First-principles data

Within PBEsol+SOC, NiCu in Pm-3m (on the lattice of PdCu) is found to have a computed band-gap energy of 0.00 eV.